B4 ZnO, sulfur dopant on an oxygen site paired with an oxygen vacancy, charge +1, spin 1/2, about Cs symmetry, nucleus: Zn with 3 O at 1.93 to 1.94 Å, 3.07 Å from the atom with the most spin, mean of 2 alike; r²SCAN on HSE06 geometries (remark: this charge is never the stable one; the isotropic part lacks core polarization); isotropic hyperfine coupling constant of ⁶⁷Zn: 75.1 MHz; ⁶⁷Zn anisotropic hyperfine constant b (A∥ = a + 2b): 6.40 MHz